| compound | system | method | remark | defect transition level (+1/0) above EV of GaN [eV] | defect transition level (+1/-1) above EV of GaN [eV] | defect transition level (0/-1) above EV of GaN [eV] |
|---|---|---|---|---|---|---|
| nitrogen vacancy near the Si3N4/GaN(1-100) interface | distance to interface 2 = 5.2 Å, in a-Si3N4, Si coordination number 3 | TASK | one site in one model; one charge is only metastable; the same calculation in HSE06 missed its lab check | 3.79 | 3.95 | 4.11 |